At the r2SCAN meta-GGA level, one N atom replacing one O atom in amorphous In-Zn oxide (In:Zn atomic ratio 1:5) (charge +1, as N bonded to an O, with O bonded to Zn at 1.92 Å, Zn at 2.11 Å, and N bonded to Zn at 1.94 Å, In at 2.20 Å, In at 2.20 Å) (remark: a learned potential made the glass) shows a r(O–N) of 1.533 Å, a maximum harmonic wavenumber ν̃_max of the defect atoms, host held fixed of 762 cm-1, an atoms-in-molecules (AIM) charge on that oxygen atom of -0.88 e and an atoms-in-molecules (AIM) charge on that nitrogen atom of -0.89 e.